Calculated properties

TaCl$_{5}$ adsorbed on bare hexagonal La$_{2}$O$_{3}$(0001), non-dissociative adsorption, θ = 0.83 nm⁻² | r2SCAN+rVV10 | shortest interfacial Cl-La bond, adsorbate Cl to substrate La: 3.18 Å | shortest interfacial Ta-O bond, adsorbate Ta to substrate O: 1.88 Å | largest change in Ta–Cl bond distance upon adsorption: 0.182 Å